WC+SOC run on fluorite-type PtAl2 finished: density of states within about 0.2 eV of the Fermi energy = 0.390 states/eV per atom, Fermi velocity averaged over the Fermi surface = 9.550 10⁵ m/s